When NaFe2As2 [I4/mmm] is calculated with r2SCAN meta-GGA, the formation enthalpy is -0.30 eV atom⁻¹.